NaScS2 (P63/mmc) (no spin) was studied in r2SCAN, where its theoretical density equals 2.70 g/cc and its crystal binding energy relative to isolated atoms equals 4.75 eV per atom.
K3BiAs6Se12 (P-3) was studied in r2SCAN, where its theoretical density equals 4.33 g/cc, its decomposition energy (negative if stable) equals -16 meV atom⁻¹ and its crystal binding energy relative to isolated atoms equals 2.89 eV per atom.
Within r2SCAN, Y2IrCu3 (P21/m) (spin polarization neglected) is found to have a theoretical density of 8.63 g/cc, a crystal binding energy relative to isolated atoms of 4.93 eV per atom and a density of states at the Fermi level of 0.476 per eV per atom.
Within r2SCAN+rVV10, spinel zinc rhodium oxide is found to have a theoretical density of 7.26 g/cc, a decomposition energy (negative if stable) of -28 meV atom⁻¹ and a crystal binding energy relative to isolated atoms of 4.71 eV per atom.
Li2Mn5F12 (P21/c) was studied in r2SCAN+U, where its theoretical density equals 3.62 g/cc and its decomposition energy (negative if stable) equals 19 meV atom⁻¹.
Within r2SCAN, CoPtBe2 (Fm-3m) is found to have a theoretical density of 11.24 g/cc, a decomposition energy (negative if stable) of -50 meV atom⁻¹, a crystal binding energy relative to isolated atoms of 5.06 eV per atom and a density of states at the Fermi level of 0.22 per eV per atom.
Within r2SCAN, KHC5O4S2 (P21/c) is found to have a theoretical density of 1.89 g/cc, a decomposition energy (negative if stable) of 189 meV atom⁻¹ and a crystal binding energy relative to isolated atoms of 5.22 eV per atom.
Within r2SCAN, ordered Hf0.5Ti0.5N (R-3m) is found to have a theoretical density of 9.96 g/cc, a decomposition energy (negative if stable) of 40 meV atom⁻¹, a crystal binding energy relative to isolated atoms of 7.07 eV per atom and a density of states at the Fermi level of 0.39 per eV per atom.